Relaxed structures from a DFT study of Re on Ga's site in GaAl3P4 (P-43m)

They can include metastable forms and reference structures, such as a clean host or a free molecule. Learned potentials proposed many of the starting structures, and made any amorphous part.

A periodic cell (Al18Ga5P24Re, charge +4), relaxed in r2SCAN with forces of up to 0.17 eV/Å left:
48
Lattice="-5.4726 -5.4726 5.4726 -5.4726 5.4726 5.4726 -5.4726 0 -10.9453" pbc="T T T"
P -6.765 -1.293 -9.638
P -9.567 -1.375 -6.845
P -6.839 1.374 -6.824
Al -8.138 -2.687 -5.531
Ga -5.47 -0.007 -5.446
Al -8.161 2.695 -5.387
P -9.626 -4.137 -4.152
P -6.833 -1.376 -4.091
P -9.575 1.345 -4.109
Al -2.804 -0.058 -2.792
Al -11.006 -2.686 -2.682
Al -8.189 -0.013 -2.724
Al -10.842 2.686 -2.682
Al -5.479 2.72 -2.734
P -6.832 -4.089 -1.378
P -9.549 -1.384 -1.379
P -4.12 -1.355 -1.356
P -12.294 1.372 -1.371
P -6.846 1.371 -1.37
P -9.574 4.131 -1.36
Al -8.21 -2.761 -0.003
Ga -10.898 -0.01 -0.009
Ga -5.515 -0.012 -0.002
Al -8.204 2.718 -0.002
P -9.582 -4.093 1.371
P -12.29 -1.351 1.352
P -6.865 -1.386 1.371
P -9.568 1.372 1.361
P -4.128 1.371 1.366
P -6.839 4.135 1.351
Al -5.409 -2.686 2.676
Al -8.226 -0.013 2.716
Al -10.938 2.72 2.723
Al -5.571 2.69 2.675
Al -13.611 -0.057 2.782
Al -2.793 0.09 2.792
P -9.581 -1.377 4.083
P -6.839 1.345 4.103
P -6.794 -4.143 4.156
Ga -10.941 -0.006 5.435
Al -8.253 2.689 5.383
Re -5.473 -5.446 5.472
Al -8.28 -2.685 5.526
Ga -5.468 0.003 5.466
P -6.847 -1.368 6.839
P -9.579 1.371 6.824
Al -8.147 0.09 8.144
P -9.656 -1.29 9.634

A periodic cell (Al18Ga5P24Re, charge +2, atomic moments summing to 1.6 μB), relaxed in r2SCAN with forces of up to 0.17 eV/Å left:
48
Lattice="-5.4726 -5.4726 5.4726 -5.4726 5.4726 5.4726 -5.4726 0 -10.9453" pbc="T T T"
Al -8.234 0.057 -8.181
P -6.842 1.377 -6.828
Al -8.169 -2.703 -5.519
Ga -5.468 -0.007 -5.459
Al -8.184 2.721 -5.418
P -9.602 -4.124 -4.13
P -6.843 -1.376 -4.1
P -9.569 1.354 -4.105
Al -2.771 -0.043 -2.769
Al -10.987 -2.702 -2.706
Al -8.197 -0.007 -2.731
Al -10.881 2.718 -2.716
Al -5.472 2.726 -2.732
P -6.842 -4.098 -1.378
P -9.561 -1.38 -1.378
P -4.12 -1.366 -1.372
P -12.301 1.378 -1.378
P -6.842 1.367 -1.369
P -9.571 4.113 -1.362
Al -8.207 -2.749 -0.003
Ga -10.919 -0.001 -0.009
Ga -5.49 -0.004 -0.001
Al -8.206 2.727 -0.004
P -1.341 -1.339 1.342
P -9.573 -4.098 1.37
P -12.292 -1.362 1.363
P -6.851 -1.38 1.369
P -9.57 1.369 1.363
P -4.117 1.378 1.374
P -6.843 4.115 1.354
Al -5.428 -2.702 2.699
Al -8.217 -0.008 2.722
Al -10.944 2.725 2.724
Al -5.535 2.719 2.709
Al -13.643 -0.044 2.761
P -6.815 -4.124 4.126
P -9.572 -1.376 4.091
P -4.097 -1.363 4.098
P -6.846 1.353 4.098
Ga -10.944 -0.007 5.45
Al -8.23 2.719 5.412
Re -5.474 -5.462 5.473
Al -8.245 -2.703 5.512
Ga -5.471 0.011 5.469
P -6.847 -1.359 6.843
P -9.575 1.376 6.825
Al -8.181 0.059 8.175
P -9.608 -1.334 9.602

A periodic cell (Al18Ga5P24Re), relaxed in r2SCAN with forces of up to 0.15 eV/Å left:
48
Lattice="-5.4726 -5.4726 5.4726 -5.4726 5.4726 5.4726 -5.4726 0 -10.9453" pbc="T T T"
P -6.84 1.375 -6.843
Al -8.203 -2.727 -5.487
Ga -5.468 -0.002 -5.478
Al -8.204 2.736 -5.467
P -9.601 -4.128 -4.134
P -6.842 -1.368 -4.107
P -9.572 1.367 -4.105
Al -10.951 -2.728 -2.738
Al -8.205 0.001 -2.74
Al -2.739 -0.006 -2.742
Al -10.935 2.736 -2.738
P -6.843 -4.101 -1.372
P -9.569 -1.37 -1.375
P -4.107 -1.372 -1.379
P -12.31 1.374 -1.372
P -6.839 1.369 -1.371
P -9.569 4.105 -1.373
Al -8.208 -2.738 -0.003
Ga -10.942 -0.004 -0.004
Ga -5.471 -0.003 -0.003
Al -8.208 2.737 -0.004
P -1.349 -1.342 1.347
P -9.571 -4.102 1.366
P -12.308 -1.371 1.372
P -6.845 -1.37 1.368
P -9.575 1.37 1.364
P -4.106 1.375 1.369
P -6.846 4.105 1.364
Al -10.941 -2.738 2.736
Al -5.463 -2.729 2.73
Al -13.674 -0.005 2.736
Al -8.209 0.001 2.733
Al -2.741 0.014 2.74
Al -10.947 2.734 2.729
Al -5.483 2.738 2.733
P -6.818 -4.124 4.128
P -9.572 -1.369 4.098
P -4.101 -1.365 4.099
P -6.843 1.366 4.101
Re -5.473 -5.471 5.467
Al -8.213 -2.726 5.481
Ga -10.944 -0.003 5.469
Ga -5.471 0.003 5.47
Al -8.209 2.737 5.461
P -6.843 -1.363 6.842
P -9.575 1.376 6.836
Al -8.202 0.017 8.199
P -9.594 -1.342 9.595

A periodic cell (Al18Ga5P24Re, charge -2), relaxed in r2SCAN with forces of up to 0.11 eV/Å left:
48
Lattice="-5.4726 -5.4726 5.4726 -5.4726 5.4726 5.4726 -5.4726 0 -10.9453" pbc="T T T"
P -6.854 1.343 -6.892
Al -8.206 -2.778 -5.479
Ga -5.476 -0.001 -5.51
Al -8.184 2.744 -5.526
P -9.583 -4.179 -4.197
P -6.848 -1.364 -4.131
P -9.568 1.387 -4.137
P -4.113 1.367 -4.118
Al -10.937 -2.797 -2.81
Al -8.224 0.005 -2.768
Al -10.963 2.761 -2.787
Al -5.497 -2.738 -2.75
Al -13.65 -0.024 -2.729
Al -2.767 0.015 -2.701
P -6.851 -4.108 -1.371
P -9.58 -1.389 -1.406
P -4.145 -1.381 -1.372
P -15.012 -1.327 -1.361
P -12.288 1.369 -1.393
P -6.863 1.37 -1.38
P -9.563 4.105 -1.407
Al -8.218 -2.731 -0.01
Ga -10.934 -0.009 -0.026
Ga -5.501 -0.009 0.006
Al -8.219 2.748 -0.008
P -1.431 -1.333 1.345
P -12.296 -1.38 1.352
P -6.855 -1.389 1.386
P -9.576 1.367 1.364
P -4.152 1.371 1.377
P -6.877 4.109 1.387
Al -10.944 -2.736 2.73
Al -13.673 0.015 2.683
Al -2.788 -0.026 2.709
Al -5.497 -2.793 2.792
Al -8.211 0.004 2.751
Al -5.48 2.765 2.772
P -9.589 -1.367 4.109
P -4.114 -1.395 4.113
P -6.87 1.385 4.125
P -6.859 -4.173 4.175
Al -8.23 -2.774 5.464
Ga -10.959 -0.005 5.489
Ga -5.479 -0.017 5.464
Al -8.258 2.744 5.508
Re -5.49 5.405 5.464
P -6.845 -1.391 6.815
P -9.585 1.343 6.876

A periodic cell (Al18Ga5P24Re, charge -2, atomic moments summing to 1 μB), relaxed in r2SCAN with forces of up to 0.13 eV/Å left:
48
Lattice="-5.4726 -5.4726 5.4726 -5.4726 5.4726 5.4726 -5.4726 0 -10.9453" pbc="T T T"
P -6.846 -1.308 -9.567
P -6.865 1.373 -6.849
Al -8.229 -2.781 -5.466
Ga -5.487 0.008 -5.499
Al -8.223 2.781 -5.505
P -9.575 -4.168 -4.106
P -12.294 -1.393 -4.118
P -6.852 -1.368 -4.12
P -9.578 1.395 -4.113
Al -10.925 -2.779 -2.757
Al -13.657 -0.025 -2.751
Al -8.216 0.015 -2.758
Al -2.739 0.021 -2.752
Al -10.97 2.773 -2.751
Al -5.482 -2.725 -2.736
P -9.571 -1.364 -1.381
P -4.101 -1.366 -1.387
P -12.302 1.36 -1.378
P -6.841 1.377 -1.377
P -9.567 4.105 -1.371
P -6.825 -4.097 -1.349
Al -8.207 -2.724 -0.002
Ga -10.946 -0.005 -0.002
Ga -5.467 -0.002 -0.005
Al -8.209 2.744 -0.002
P -9.591 -4.097 1.344
P -12.314 -1.365 1.382
P -6.84 -1.363 1.375
P -9.575 1.376 1.374
P -4.112 1.363 1.373
P -6.849 4.105 1.363
Al -5.487 -2.78 2.749
Al -10.935 -2.725 2.729
Al -13.676 0.022 2.745
Al -2.756 -0.027 2.744
Al -5.446 2.775 2.747
Al -8.198 0.015 2.751
P -6.839 -4.168 4.096
P -9.563 -1.369 4.111
P -4.119 -1.395 4.112
P -6.838 1.396 4.108
Al -8.183 -2.78 5.456
Ga -10.929 0.005 5.489
Ga -5.472 -0.009 5.469
Al -8.193 2.779 5.501
Re -5.473 5.467 5.471
P -9.552 1.37 6.841
P -9.57 -1.302 9.563

A periodic cell (Al18Ga5P24Re, charge -4), relaxed in r2SCAN with forces of up to 0.10 eV/Å left:
48
Lattice="-5.4726 -5.4726 5.4726 -5.4726 5.4726 5.4726 -5.4726 0 -10.9453" pbc="T T T"
P -6.856 -1.286 -9.544
P -9.584 -1.414 -6.818
P -6.871 1.375 -6.844
Ga -10.936 -0.026 -5.469
Ga -5.487 0.033 -5.484
Al -8.218 2.813 -5.5
Re -10.941 5.429 -5.465
Al -8.235 -2.809 -5.442
P -9.585 -4.205 -4.109
P -12.283 -1.411 -4.118
P -6.855 -1.352 -4.111
P -9.575 1.415 -4.113
Al -10.913 -2.801 -2.763
Al -8.219 0.041 -2.757
Al -5.48 -2.708 -2.729
Al -13.634 -0.04 -2.745
Al -2.724 0.043 -2.735
Al -10.962 2.804 -2.748
P -9.561 -1.356 -1.386
P -15.016 -1.274 -1.388
P -4.097 -1.347 -1.383
P -12.295 1.363 -1.379
P -6.839 1.401 -1.371
P -9.559 4.127 -1.357
P -6.813 -4.072 -1.334
Al -8.194 -2.696 0.01
Ga -10.932 0.005 -0.002
Ga -5.466 0.016 0.006
Al -8.203 2.757 0.007
P -9.585 -4.068 1.351
P -12.3 -1.347 1.392
P -6.827 -1.349 1.398
P -9.568 1.397 1.384
P -4.107 1.364 1.394
P -6.841 4.127 1.365
Al -10.923 -2.706 2.74
Al -13.673 0.042 2.746
Al -5.479 -2.803 2.769
Al -8.178 0.045 2.764
Al -2.761 -0.044 2.753
Al -5.44 2.808 2.764
P -6.81 -4.201 4.114
P -9.539 -1.355 4.116
P -6.827 1.417 4.126
Al -8.163 -2.811 5.452
Ga -10.908 0.024 5.492
Al -8.184 2.812 5.511
P -9.526 1.372 6.852

A periodic cell (Al18Ga5P24Re, charge -4, atomic moments summing to 1.1 μB), relaxed in r2SCAN with forces of up to 0.14 eV/Å left:
48
Lattice="-5.4726 -5.4726 5.4726 -5.4726 5.4726 5.4726 -5.4726 0 -10.9453" pbc="T T T"
P -6.841 1.366 -6.855
Ga -5.462 0.007 -5.495
Al -8.226 2.767 -5.521
Al -8.25 -2.775 -5.445
P -9.62 -4.164 -4.157
P -6.836 -1.356 -4.122
P -9.573 1.395 -4.111
Al -10.914 -2.779 -2.789
Al -8.221 0.008 -2.759
Al -10.983 2.766 -2.764
Al -5.477 -2.713 -2.737
Al -13.675 -0.008 -2.732
Al -2.703 0.04 -2.7
P -6.841 -4.091 -1.366
P -9.576 -1.365 -1.374
P -4.094 -1.372 -1.379
P -15.015 -1.334 -1.401
P -12.313 1.367 -1.362
P -6.845 1.377 -1.378
P -9.565 4.102 -1.387
Al -8.203 -2.702 0
Ga -10.954 -0.013 -0.003
Ga -5.463 -0.011 -0.007
Al -8.21 2.755 -0.003
P -9.573 -4.088 1.363
P -12.322 -1.368 1.374
P -6.829 -1.363 1.371
P -1.394 -1.336 1.389
P -9.573 1.373 1.372
P -4.107 1.366 1.359
P -6.854 4.105 1.378
Al -10.942 -2.711 2.728
Al -13.713 0.043 2.695
Al -2.736 -0.013 2.722
Al -5.493 -2.778 2.786
Al -8.192 0.006 2.752
Al -5.437 2.77 2.761
P -6.796 -4.159 4.146
P -9.579 -1.36 4.11
P -4.105 -1.375 4.107
P -6.846 1.396 4.11
Al -8.165 -2.772 5.438
Ga -10.949 0.001 5.487
Ga -5.47 -0.012 5.467
Al -8.191 2.768 5.518
Re -5.475 5.386 5.468
P -6.83 -1.372 6.83
P -9.577 1.367 6.851

A periodic cell (Al18Ga5P24Re, charge -3, atomic moments summing to 0.4 μB), relaxed in r2SCAN with forces of up to 0.13 eV/Å left:
48
Lattice="-5.4726 -5.4726 5.4726 -5.4726 5.4726 5.4726 -5.4726 0 -10.9453" pbc="T T T"
P -6.869 1.362 -6.865
Al -8.241 -2.804 -5.469
Ga -5.49 0.006 -5.503
Al -8.217 2.78 -5.522
P -9.598 -4.196 -4.15
P -6.863 -1.367 -4.13
P -9.577 1.402 -4.124
Al -10.927 -2.807 -2.789
Al -13.651 -0.03 -2.753
Al -8.225 0.018 -2.766
Al -10.975 2.777 -2.764
Al -5.495 -2.72 -2.743
Al -2.743 0.033 -2.733
P -6.835 -4.096 -1.357
P -9.578 -1.374 -1.398
P -4.117 -1.366 -1.388
P -15.021 -1.295 -1.394
P -12.303 1.357 -1.388
P -6.849 1.382 -1.383
P -9.565 4.11 -1.386
Al -8.209 -2.711 -0.007
Ga -10.943 -0.009 -0.015
Ga -5.479 -0.002 -0.001
Al -8.215 2.75 -0.007
P -9.592 -4.093 1.339
P -12.31 -1.367 1.372
P -6.839 -1.37 1.38
P -1.415 -1.317 1.39
P -9.579 1.379 1.37
P -4.123 1.364 1.378
P -6.862 4.11 1.367
Al -10.935 -2.72 2.724
Al -13.685 0.033 2.714
Al -8.199 0.016 2.748
Al -2.773 -0.031 2.736
Al -5.491 -2.805 2.769
Al -5.453 2.784 2.757
P -6.823 -4.193 4.122
P -9.562 -1.372 4.107
P -4.126 -1.403 4.115
P -6.853 1.402 4.112
Al -8.181 -2.805 5.447
Ga -10.936 -0.002 5.481
Ga -5.477 -0.013 5.465
Al -8.218 2.775 5.505
Re -5.491 5.402 5.474
P -6.825 -1.402 6.814
P -9.56 1.355 6.847

A periodic cell (Al18Ga5P24Re, charge -3, atomic moments summing to 1.4 μB), relaxed in r2SCAN with forces of up to 0.12 eV/Å left:
48
Lattice="-5.4726 -5.4726 5.4726 -5.4726 5.4726 5.4726 -5.4726 0 -10.9453" pbc="T T T"
P -6.849 1.353 -6.862
Al -8.254 -2.767 -5.456
Ga -5.474 -0.003 -5.506
Al -8.241 2.744 -5.528
P -9.615 -4.137 -4.136
P -6.844 -1.366 -4.124
P -9.585 1.373 -4.113
P -4.113 1.364 -4.118
Al -10.933 -2.766 -2.778
Al -8.23 -0.005 -2.76
Al -11 2.739 -2.762
Al -5.489 -2.733 -2.738
Al -2.711 0.024 -2.716
P -6.858 -4.108 -1.369
P -9.592 -1.367 -1.371
P -4.098 -1.386 -1.388
P -12.333 1.348 -1.362
P -6.852 1.366 -1.385
P -9.578 4.082 -1.39
Al -8.219 -2.727 -0.006
Ga -10.973 -0.017 0.003
Ga -5.465 -0.014 -0.02
Al -8.22 2.735 -0.008
P -4.106 1.35 1.346
P -12.342 -1.386 1.37
P -6.845 -1.365 1.355
P -1.367 -1.362 1.357
P -9.588 1.365 1.37
P -6.86 4.085 1.37
Al -10.953 -2.731 2.72
Al -13.729 0.024 2.697
Al -8.209 -0.003 2.744
Al -2.728 -0.042 2.703
Al -5.444 2.739 2.744
Al -5.502 -2.767 2.759
P -6.827 -4.133 4.115
P -9.596 -1.367 4.105
P -4.113 -1.378 4.094
P -6.853 1.372 4.099
P -4.121 4.107 4.092
Al -8.184 -2.764 5.439
Ga -10.963 -0.002 5.487
Ga -5.479 -0.022 5.463
Al -8.197 2.746 5.511
Re -5.483 5.443 5.459
P -6.847 -1.374 6.832
P -9.588 1.356 6.844
Al -8.235 -0.039 8.221

A periodic cell (Al18Ga5P24Re, charge -1, atomic moments summing to 0.5 μB), relaxed in r2SCAN with forces of up to 0.14 eV/Å left:
48
Lattice="-5.4726 -5.4726 5.4726 -5.4726 5.4726 5.4726 -5.4726 0 -10.9453" pbc="T T T"
P -6.837 1.367 -6.857
Al -8.208 -2.75 -5.476
Ga -5.464 0.003 -5.489
Al -8.191 2.748 -5.496
P -9.602 -4.149 -4.168
P -6.84 -1.362 -4.116
P -9.571 1.388 -4.119
Al -10.933 -2.759 -2.77
Al -13.65 0.004 -2.753
Al -8.212 0.011 -2.755
Al -10.952 2.759 -2.756
Al -5.477 -2.732 -2.746
Al -2.737 0.018 -2.716
P -6.844 -4.098 -1.374
P -9.568 -1.371 -1.385
P -4.114 -1.372 -1.375
P -15.009 -1.326 -1.381
P -12.298 1.378 -1.38
P -6.845 1.371 -1.371
P -9.56 4.111 -1.387
Al -8.206 -2.729 -0.003
Ga -10.94 -0.001 -0.013
Ga -5.473 -0.001 0.004
Al -8.208 2.749 -0.003
P -9.571 -4.098 1.367
P -12.3 -1.37 1.369
P -6.843 -1.371 1.378
P -1.408 -1.327 1.376
P -9.569 1.37 1.366
P -4.117 1.378 1.375
P -6.855 4.112 1.379
Al -10.939 -2.732 2.739
Al -13.678 0.018 2.709
Al -8.201 0.011 2.748
Al -2.766 0.003 2.747
Al -5.48 -2.759 2.763
Al -5.466 2.758 2.75
P -9.573 -1.363 4.107
P -4.111 -1.376 4.113
P -6.845 1.389 4.115
P -6.814 -4.149 4.161
Al -8.206 -2.75 5.468
Ga -10.949 0 5.479
Ga -5.472 -0.003 5.469
Al -8.226 2.747 5.493
Re -5.472 5.408 5.47
P -6.831 -1.374 6.827
P -9.58 1.365 6.851

A periodic cell (Al18Ga5P24Re, charge -1, atomic moments summing to 2 μB), relaxed in r2SCAN with forces of up to 0.11 eV/Å left:
48
Lattice="-5.4726 -5.4726 5.4726 -5.4726 5.4726 5.4726 -5.4726 0 -10.9453" pbc="T T T"
P -6.861 1.371 -6.843
Al -8.209 -2.771 -5.47
Ga -5.485 0.006 -5.491
Al -8.212 2.774 -5.489
P -9.547 -4.155 -4.082
P -12.295 -1.398 -4.121
P -6.848 -1.367 -4.116
P -9.578 1.392 -4.112
Al -13.645 -0.012 -2.765
Al -8.213 0.014 -2.754
Al -2.76 0.004 -2.768
Al -10.931 -2.772 -2.742
Al -5.48 -2.729 -2.74
Al -10.957 2.77 -2.744
P -9.57 -1.364 -1.382
P -4.108 -1.364 -1.383
P -12.299 1.362 -1.381
P -6.842 1.375 -1.375
P -9.568 4.107 -1.367
P -6.823 -4.093 -1.349
Al -8.207 -2.724 -0.003
Ga -10.939 -0.002 -0.005
Ga -5.475 -0.002 -0.002
Al -8.208 2.74 -0.003
P -9.593 -4.093 1.344
P -12.306 -1.362 1.378
P -6.842 -1.365 1.375
P -1.39 -1.316 1.388
P -9.574 1.375 1.371
P -4.116 1.364 1.375
P -6.848 4.109 1.359
Al -5.482 -2.774 2.736
Al -10.937 -2.73 2.733
Al -8.2 0.013 2.746
Al -5.46 2.772 2.737
Al -13.656 0.005 2.762
Al -2.769 -0.011 2.758
P -6.866 -4.158 4.077
P -9.566 -1.369 4.106
P -4.119 -1.399 4.114
P -6.837 1.392 4.105
Re -5.472 -5.469 5.472
Al -8.204 -2.771 5.461
Ga -10.93 0.003 5.481
Ga -5.471 -0.006 5.469
Al -8.204 2.771 5.484
P -9.555 1.367 6.837
P -9.556 -1.313 9.552

A periodic cell (Al18Ga5P24Re, charge +1, atomic moments summing to 0.8 μB), relaxed in r2SCAN with forces of up to 0.15 eV/Å left:
48
Lattice="-5.4726 -5.4726 5.4726 -5.4726 5.4726 5.4726 -5.4726 0 -10.9453" pbc="T T T"
Al -8.218 0.035 -8.197
P -6.835 1.371 -6.836
P -9.605 4.118 -6.808
Al -8.181 -2.713 -5.504
Ga -5.464 -0.003 -5.465
Al -8.191 2.726 -5.443
P -9.599 -4.113 -4.141
P -12.318 -1.362 -4.097
P -6.841 -1.368 -4.105
P -9.571 1.361 -4.103
Al -2.751 -0.026 -2.753
Al -10.964 -2.719 -2.719
Al -8.2 -0.001 -2.735
Al -10.911 2.729 -2.727
Al -5.471 2.733 -2.731
P -6.847 -4.096 -1.382
P -9.564 -1.372 -1.375
P -4.112 -1.369 -1.375
P -12.306 1.372 -1.376
P -6.839 1.368 -1.367
P -9.572 4.109 -1.367
Al -8.207 -2.741 -0.004
Ga -10.932 -0.003 -0.007
Ga -5.479 -0.005 -0.001
Al -8.207 2.735 -0.004
P -9.569 -4.095 1.374
P -12.301 -1.367 1.368
P -6.849 -1.372 1.368
P -9.573 1.37 1.361
P -4.11 1.374 1.371
P -6.843 4.11 1.358
Al -5.451 -2.719 2.712
Al -13.664 -0.027 2.745
Al -8.214 -0.001 2.728
Al -10.944 2.733 2.723
Al -5.505 2.73 2.72
P -6.819 -4.114 4.135
P -9.574 -1.369 4.096
P -4.097 -1.366 4.092
P -6.844 1.361 4.098
Al -8.224 2.724 5.439
Re -5.474 -5.464 5.472
Al -8.233 -2.713 5.497
Ga -10.949 -0.003 5.456
Ga -5.471 0.007 5.468
P -9.581 1.37 6.832
P -6.815 4.116 6.808
Al -8.198 0.035 8.191

A periodic cell (Al18Ga5P24Re, charge +3, atomic moments summing to 0.8 μB), relaxed in r2SCAN with forces of up to 0.19 eV/Å left:
48
Lattice="-5.4726 -5.4726 5.4726 -5.4726 5.4726 5.4726 -5.4726 0 -10.9453" pbc="T T T"
P -6.833 1.369 -6.838
Al -8.143 -2.706 -5.535
Ga -5.464 -0.009 -5.46
Al -8.158 2.711 -5.412
P -9.629 -4.124 -4.154
P -12.234 4.125 -4.155
P -6.837 -1.378 -4.108
P -9.563 1.352 -4.119
Al -2.785 -0.055 -2.785
Al -13.626 0.066 -2.789
Al -10.985 -2.696 -2.696
Al -8.185 -0.008 -2.735
Al -10.856 2.703 -2.708
Al -5.47 2.726 -2.74
P -6.833 -4.093 -1.388
P -9.549 -1.379 -1.385
P -4.122 -1.361 -1.37
P -12.286 1.366 -1.383
P -6.838 1.373 -1.378
P -9.566 4.123 -1.369
Al -8.202 -2.751 -0.01
Ga -10.897 -0.002 -0.014
Ga -5.502 -0.005 -0.01
Al -8.201 2.729 -0.011
P -12.28 -1.356 1.348
P -6.838 4.127 1.345
P -9.571 -4.094 1.366
P -6.849 -1.38 1.365
P -9.564 1.375 1.358
P -4.121 1.368 1.365
Al -5.416 -2.699 2.674
Al -8.218 -0.009 2.712
Al -10.938 2.727 2.716
Al -5.551 2.705 2.684
Al -13.62 -0.054 2.762
Al -2.774 0.066 2.766
P -6.775 -4.125 4.135
P -9.568 -1.379 4.083
P -4.09 -1.381 4.091
P -6.84 1.351 4.098
P -4.178 4.129 4.14
Ga -10.938 -0.007 5.434
Al -8.243 2.708 5.393
Re -5.469 -5.463 5.466
Al -8.261 -2.705 5.513
Ga -5.462 0.008 5.459
P -6.84 -1.374 6.833
P -9.572 1.364 6.821

A periodic cell (Al36Ga11P48Re, charge +2, atomic moments summing to 1.6 μB), relaxed in r2SCAN:
96
Lattice="5.4726 10.9453 5.4726 5.4726 5.4726 -10.9453 -5.4726 10.9453 -5.4726" pbc="T T T"
Al 0.052 13.665 -13.653
P 1.368 15.062 -12.298
Al 2.717 8.245 -10.893
Ga 0.005 10.961 -10.938
Al 2.747 13.688 -10.933
Ga 0 16.426 -10.924
Al 2.736 19.152 -10.938
P 4.11 9.602 -9.578
P 1.372 12.325 -9.573
P -1.372 15.057 -9.572
P 4.1 15.064 -9.571
P 1.371 17.793 -9.572
P 4.104 20.526 -9.576
Al 2.708 5.532 -8.179
Al -0.005 8.227 -8.197
Al 5.426 8.244 -8.183
Al -2.706 11.005 -8.238
Al 2.736 10.963 -8.2
Al 0.01 13.7 -8.21
Al 5.465 13.688 -8.218
Al 2.731 16.424 -8.202
Al 0.004 19.158 -8.208
Al 5.467 19.154 -8.208
Al 2.736 21.889 -8.214
P 4.101 23.271 -6.855
P 4.107 6.849 -6.829
P 1.374 9.584 -6.845
P 6.849 9.571 -6.847
P -1.356 12.323 -6.84
P 4.107 12.329 -6.844
P 1.371 15.055 -6.832
P 6.825 15.065 -6.839
P 4.097 17.8 -6.842
P 1.369 20.53 -6.842
P 6.848 20.514 -6.843
Al 2.749 2.754 -5.477
Ga 0.009 5.487 -5.469
Al 2.736 8.227 -5.463
Re -5.467 10.937 -5.466
Ga 0.022 10.954 -5.473
Ga 5.466 10.95 -5.481
Al -2.709 13.717 -5.518
Al 2.738 13.686 -5.468
Al 8.183 13.666 -5.524
Ga -0.008 16.423 -5.478
Ga 5.452 16.431 -5.471
Al 2.723 19.158 -5.477
Al -2.708 8.193 -5.421
P 1.372 6.853 -4.102
P -1.351 9.589 -4.106
P 4.114 9.582 -4.103
P -4.144 12.288 -4.144
P 1.373 12.321 -4.101
P 6.857 12.327 -4.11
P -1.374 15.044 -4.096
P 4.104 15.058 -4.104
P 9.607 15.089 -4.13
P 1.363 17.799 -4.088
P 6.829 17.799 -4.104
P 4.089 20.524 -4.101
Al 0.054 2.773 -2.756
Al -0.053 19.139 -2.763
Al -2.722 5.474 -2.723
Al 2.745 5.491 -2.738
Al 0.013 8.215 -2.726
Al -2.706 10.908 -2.708
Al 2.744 10.95 -2.742
Al 0.007 13.68 -2.737
Al 5.467 13.684 -2.749
Al 2.732 16.416 -2.735
P 1.37 4.129 -1.363
P -1.37 6.856 -1.37
P 4.102 6.856 -1.366
P 1.375 9.591 -1.373
P -1.375 12.327 -1.376
P 4.103 12.326 -1.376
P 1.369 15.054 -1.369
P 6.844 15.05 -1.384
P -1.371 17.778 -1.371
P 4.09 17.798 -1.371
P 1.34 20.563 -1.339
Ga 0.003 5.502 0.002
Al 2.727 8.215 -0.008
Ga 0 10.94 0
Ga 5.475 10.957 -0.021
Al 2.736 13.681 -0.006
Ga -0.001 16.405 0
P 1.373 6.855 1.372
P 4.106 9.593 1.352
P 1.377 12.325 1.377
P 6.841 12.326 1.356
P 4.103 15.041 1.375
P 1.37 17.776 1.37
Al 2.725 5.469 2.725
Al 2.711 10.907 2.712
P 4.154 12.278 4.152

A periodic cell (Al36Ga11P48Re), relaxed in r2SCAN with forces of up to 0.14 eV/Å left:
96
Lattice="5.4726 10.9453 5.4726 5.4726 5.4726 -10.9453 -5.4726 10.9453 -5.4726" pbc="T T T"
Al 0.002 13.687 -13.682
P 1.368 15.054 -12.314
Re 5.475 5.477 -10.938
Al 2.741 8.206 -10.935
Ga 0.001 10.949 -10.946
Al 2.735 13.687 -10.946
Ga -0.003 16.42 -10.945
Al 2.734 19.155 -10.944
P 4.106 9.581 -9.578
P 1.372 12.317 -9.576
P -1.369 15.05 -9.575
P 4.104 15.052 -9.577
P 1.37 17.788 -9.574
P 4.106 20.524 -9.579
Al 2.738 5.478 -8.214
Al 0 8.213 -8.209
Al 5.464 8.206 -8.211
Al 2.737 10.945 -8.211
Al -2.741 10.95 -8.207
Al 0.002 13.682 -8.209
Al 5.473 13.686 -8.207
Al 2.737 16.418 -8.207
Al 5.473 19.156 -8.206
Al 2.74 21.891 -8.209
P 4.098 6.844 -6.842
P 1.371 9.579 -6.842
P 6.841 9.574 -6.848
P -1.371 12.318 -6.847
P 4.1 12.319 -6.845
P 1.369 15.051 -6.841
P 6.843 15.053 -6.841
P 4.1 17.792 -6.842
P 1.369 20.528 -6.842
P 6.849 20.517 -6.838
P 4.099 23.268 -6.843
Al 2.734 2.74 -5.471
Ga -0.002 5.477 -5.472
Al -2.739 8.216 -5.469
Al 2.736 8.21 -5.471
Ga 0 10.948 -5.475
Ga 5.473 10.948 -5.476
Al -2.738 13.68 -5.48
Al 2.737 13.684 -5.47
Al 8.21 13.685 -5.474
Ga -0.003 16.42 -5.472
Ga 5.473 16.422 -5.473
Al 2.735 19.159 -5.472
P 1.369 6.845 -4.101
P -1.37 9.582 -4.105
P 4.105 9.579 -4.104
P -4.136 12.284 -4.136
P 1.371 12.315 -4.103
P 6.844 12.318 -4.101
P -1.375 15.048 -4.104
P 4.104 15.055 -4.104
P 9.615 15.085 -4.141
P 1.372 17.789 -4.1
P 6.84 17.791 -4.102
P 4.101 20.526 -4.102
Al 0.011 2.736 -2.734
Al -2.737 5.473 -2.736
Al 2.735 5.472 -2.736
Al -0.001 8.215 -2.739
Al 5.474 8.211 -2.735
Al -2.737 10.944 -2.736
Al 2.737 10.944 -2.735
Al 0.001 13.683 -2.738
Al 5.473 13.686 -2.736
Al 2.736 16.418 -2.732
Al -0.001 19.158 -2.734
P 1.368 4.109 -1.367
P 4.099 6.846 -1.372
P -1.373 6.85 -1.374
P 1.368 9.578 -1.368
P -1.374 12.323 -1.374
P 4.102 12.319 -1.372
P 1.366 15.051 -1.366
P 6.844 15.055 -1.371
P -1.372 17.793 -1.372
P 4.099 17.796 -1.371
P 1.329 20.562 -1.328
Ga -0.001 5.481 -0.001
Al 2.739 8.214 0.002
Ga 5.471 10.949 0.001
Ga -0.001 10.95 -0.001
Al 2.737 13.683 0.001
Ga 0 16.426 0.001
P 1.371 6.848 1.371
P 4.105 9.581 1.372
P 1.37 12.32 1.372
P 6.843 12.316 1.368
P 4.106 15.045 1.375
P 1.371 17.793 1.372
Al 2.736 5.474 2.737
Al 2.737 10.945 2.739
P 4.143 12.279 4.139
